Calculated properties

rMS-RPBEl predicts that TaRhIrAl [Pmmm] has a N(E) within ~0.2 eV of E$_{F}$ of 0.666 states/eV per atom and a mean Fermi velocity ⟨v$_{F}$⟩ of 4.093 10⁵ m/s. r²SCAN gives SrNb2Ir2 [I4/mmm] a N(E) within ~0.2 eV of E$_{F}$ of 0.486 states/eV per atom. MS-B86bl gives AlRu$_{3}$Ti$_{2}$ [No. 123] ((001) in-plane biaxial strain of +2.4%) a N(E) within ~0.2 eV of E$_{F}$ of 0.461 states/eV per atom, an E$_{strain}$ of 20.67 meV/atom and an average in-plane stress (σ$_{xx}$ + σ$_{yy}$)/2 (tensile > 0) of 10.27 GPa. r²SCAN predicts that GaSrP [No. 129] has a N(E) within ~0.2 eV of E$_{F}$ of 0.169 states/eV per atom. WC gives Ba2FeAgO6 [Fm-3m] (remark: not the ground state) a N(E) within ~0.2 eV of E$_{F}$ of 0.688 states/eV per atom, a spin polarization ratio near the Fermi energy of -52.46 % and a max. atomic spin moment m$_{s}$ of 2.440 μB. r²SCAN-L predicts that Ga2AlPSb2 [P3m1] has a N(E) within ~0.2 eV of E$_{F}$ of 0.035 states/eV per atom. LDA (VWN) predicts that IrTi$_{3}$Nb$_{2}$ [No. 166] has a N(E) within ~0.2 eV of E$_{F}$ of 1.005 states/eV per atom. AM05 gives Al$_{2}$GaTa [No. 139] a N(E) within ~0.2 eV of E$_{F}$ of 0.151 states/eV per atom and a mean Fermi velocity ⟨v$_{F}$⟩ of 4.001 10⁵ m/s. r²SCAN-L gives Sn$_{3}$Se$_{4}$Te$_{2}$ [No. 164] ([11$\bar{2}$0] axis strained uniaxially by -1.6%) a N(E) within ~0.2 eV of E$_{F}$ of 0.177 states/eV per atom. LDA (VWN) predicts that A15 InNb$_{3}$ ((110) in-plane biaxial strain of +0.5%) has a N(E) within ~0.2 eV of E$_{F}$ of 1.588 states/eV per atom. HSE03 gives Ni$_{3}$Rh$_{2}$ [No. 71] ((100) in-plane biaxial strain of -0.5%) a N(E) within ~0.2 eV of E$_{F}$ of 0.413 states/eV per atom, a spin polarization ratio near the Fermi energy of -45.20 %, a max. atomic spin moment m$_{s}$ of 1.141 μB, an E$_{strain}$ of -14.63 meV/atom and an average in-plane stress (σ$_{xx}$ + σ$_{yy}$)/2 (tensile > 0) of 0.045 GPa. r²SCAN+SOC gives Y2Pt3Si [R-3m] a N(E) within ~0.2 eV of E$_{F}$ of 0.364 states/eV per atom.